DFT results

Task: estimate the PBE result for the point defect Sr(Cs) in Cs2SeBr6 (Fm-3m, cubic) (1 in 8) (remark: doubtful: it includes the strain energy of another functional's geometry).
Answer: substitution energy E_sub -0.69 eV

Q: What does MACE-MPA-0 (machine-learned potential) give for the point defect Li(Cu) in SrCu2As2 (I4/mmm, tetragonal) (1 in 10)?
A: The substitution energy E_sub is -0.92 eV.

Task: estimate the LDA result for the point defect Se(As) (next to 3 Al and 1 Ga) in Ga4Al3BN4As4 (P3m1, trigonal) (1 in 8).
Answer: substitution energy E_sub -0.79 eV

Task: estimate the MACE-MPA-0 (machine-learned potential) result for Al substituting for Si (next to 2 Si, 3 Ti and 4 Zr) in ZrTiSi2 (Pmc21) (1 in 16).
Answer: substitution energy E_sub 0.94 eV

Task: estimate the PET-MAD-S 1.6 (machine-learned potential) result for the point defect Mo(Ti) in rock-salt TiN (1 in 16).
Answer: substitution energy E_sub 3.19 eV

Task: estimate the PBE result for the point defect Zn(Al) (next to 8 Al, 1 Nb, 1 Ta and 2 Ti) in TiTaNbAl9 (Fmm2, orthorhombic) (1 in 27).
Answer: substitution energy E_sub 0.37 eV

Q: What does r2SCAN give for the point defect C(O) in Hf6O (P-31c, trigonal) (1 in 6) (remark: doubtful)?
A: The substitution energy E_sub is 3.86 eV.

Task: estimate the PBE result for the point defect Si(C) (6-fold site) in Ti4C3 (R-3m, rhombohedral) (1 in 12).
Answer: substitution energy E_sub 0.41 eV

Task: estimate the RPBE result for the point defect Ni(Li) in RbLiO (P6_3/mmc, hexagonal) (1 in 8) (remark: doubtful: it includes the strain energy of another functional's geometry).
Answer: substitution energy E_sub 2.65 eV

Q: What does PET-MAD-S 1.6 (machine-learned potential) give for Bi substituting for Sb in Ti3Sb (Pm-3n) (1 in 8)?
A: The substitution energy E_sub is 0.88 eV.

Task: estimate the PBE+D3(BJ) result for the point defect I(Se) (site 3 of 6) in HfSn3S2Se6 (P3m1, trigonal) (1 in 18).
Answer: substitution energy E_sub 0.14 eV

Q: What does PBE+D3(BJ) give for Te substituting for S in HfSnSSe3 (P3m1) (1 in 4)?
A: The substitution energy E_sub is 0.79 eV.

Q: What does PET-OMAD-S (machine-learned potential) give for the point defect As(Te) in Hg2STe (R3m, rhombohedral) (1 in 7)?
A: The substitution energy E_sub is 0.73 eV.

Q: What does SCAN give for the point defect As(Ge) (site 2 of 3) in GeSi3 (R3, rhombohedral) (1 in 6) (remark: doubtful: it includes the strain energy of another functional's geometry)?
A: The substitution energy E_sub is 0.55 eV.

Task: estimate the SevenNet-l3i5 (machine-learned potential) result for the point defect Bi(Mo) in MoNbSe4 (P-6m2, hexagonal) (1 in 4) (remark: doubtful: it includes the strain energy of another functional's geometry).
Answer: substitution energy E_sub 3.36 eV

Task: estimate the PBE result for B substituting for C (site 1 of 4) in GeSi4C4Sn (P3m1) (1 in 12).
Answer: substitution energy E_sub -0.21 eV